{"compound": "intermetallic Co₃IrNi", "space_group": "Cm, #8", "method": "DFT-PBEsol", "ΔH_mix relative to Ir₄Ni (I4/m) and Co₄Ni (I4/m) [meV/atom]": 25.34, "VRH Poisson's ratio": 0.280, "longitudinal wave speed cL in a polycrystal [km s⁻¹]": 5.576, "transverse sound velocity vt of the polycrystalline aggregate [km s⁻¹]": 3.081, "θD^el [K]": 457.0}